Computed values

compound, symmetry, system, method, surface energy σ [J/m2]
ZnGePAs, "Cc, monoclinic", "(010) face, 15.7 Å thick film", r2SCAN, 0.8